At the CCSD(T)//ωB97X-D3(BJ) level, the removal of one hydrogen atom from an isolated CH₂NH₂ molecule to leave NH₂CH (parent molecule: aminomethyl radical) (remark: not checked against measurements) shows a bond dissociation energy (BDE) at 0 K of 3.09 eV.
According to LAK ΔSCF on r2SCAN geometries, an O atom (neighbours Zn at 1.98 Å (which has 3 O), Zn at 2.04 Å (4 O), In at 2.13 Å (6 O), In at 2.14 Å (5 O); 2.67 Å from the defect) at an O vacancy holding one H (charge +1; as H on metal; the missing O was bonded to 2 In, 1 Ga and 1 Zn; nearest metals Ga at 1.7 Å, Zn at 2.0 Å, In at 2.6 Å, In at 2.9 Å and Ga at 3.2 Å) in amorphous InGaZnO₄ with a low mass density of 5.53 g cm⁻³ (remark: not checked against measurements; a learned potential made the glass; without the cell's charged background, about 0.2 eV higher per unit of positive charge) has an O 1s BE shift vs. mean O BE of the defect-free film of 0.22 eV.
At the rev-vdW-DF2//r2SCAN+rVV10 level, the reaction O-Hf(NEtMe)3* + H → O-Hf(NEtMe)2(NMeCHMe)* + H2 (hydrogen abstraction by a radical; following O-H* + Hf(NEtMe)4 → O-Hf(NEtMe)3* + HNEtMe; the grafted Hf is bonded to one O and one OH of the surface) on low-cristobalite SiO₂(101) with 4.9 single silanol groups per square nanometre (cell cross-section 1.63 nm² parallel to the surface) (remark: not checked against measurements) shows a precursor-state adsorption energy before reaction (negative = bound) of -0.15 eV, an overall reaction energy, from separated reactants to separated products of -0.71 eV, a reaction energy for the lowest-energy site found, between separated reactants and separated products of -0.87 eV, a reaction energy ΔE, separated reactants → adsorbed products (before desorption) of -0.76 eV and a product desorption energy of 0.05 eV.
According to r2SCAN on r2SCAN+rVV10 geometries, a surface Ta atom (bonded to 5 N, and to C of the adsorbate; 0.7 Å below the adsorbate-free surface's top heavy atom) beside intact adsorbed SiMe3(NHSiMe3) on adsorbate-free cubic-phase TaN(100) with structural distortion (θ = 0.65 nm⁻²) (remark: the thin slab distorts; the surface is metastable, as it has a lower form; at best metastable, as a reacted form is lower) has an initial-state Bader charge of Ta (no core hole) of 1.76 e and a Bader charge of Ta with the core hole (hole charge included) of 1.27 e.
According to PBEsol ΔSCF on r2SCAN+rVV10 geometries, a surface N atom (bonded to H and Si, and to Hf of the adsorbate; donating an H bond to N; level with the adsorbate-free surface's top heavy atom) beside the adsorbed product of the step N-H* + Hf(NMe2)4 → N-Hf(NMe2)3* + HNMe2 on β-Si3N4(10-10) with 4.5 NH2 and 4.5 NH per nm² (coverage 0.76 per nm²) (remark: its lab check passed, but had no case like this; the product may have lower forms) has a BE(N 1s) relative to E_vac of the surface prior to adsorption (single-line experimental calibration) of 400.73 eV and a N 1s relative binding energy (substrate line set to zero) of -0.74 eV.
According to RPBE//r2SCAN+rVV10, the reaction OH* → O* + H* (decomposition of an adsorbed fragment; the group's H moves to a surface Si atom that is two bonds from its site, and its O atom bonds to a surface Si atom that is bonded to its site) at the two atoms of one dimer (Si-OH and Si-H) on otherwise clean Si(001)-2×1 (2.36 nm² cell) (remark: r2SCAN+rVV10 missed its lab check on barriers; a spin crossing wasn't calculated; its electronic state is in doubt) has an activation energy from the start of the reaction path of 1.60 eV and a backward reaction barrier of 1.29 eV.
According to r2SCAN+rVV10, a slab model of the orthorhombic Pca21 HfO₂ (110) surface (free-standing, 8 cation layers) (1 by 2 cell, nothing adsorbed on either side, c is the polar direction) (remark: not checked against measurements; the k-mesh can miss a band edge) has an electron affinity from the bulk CBM, averaged over both surfaces of 1.24 eV.
At the HSE06 at r2SCAN's lattice level, the Si vacancy complexed with F substituting for O in sinoite (Si₂N₂O) (charge -3, C1 symmetry, atom: the defect's F, with 1 Si as neighbours) shows an Einstein frequency along the stiffest axis (all other atoms fixed) of 738 cm-1.